Simulation summary

We ran MACE-MPA-0 (machine-learned potential) on Hf2ZrNi4As4 (I-42m) and found that its lowest zone-center optical phonon frequency (negative if imaginary) is 75.71 cm⁻¹.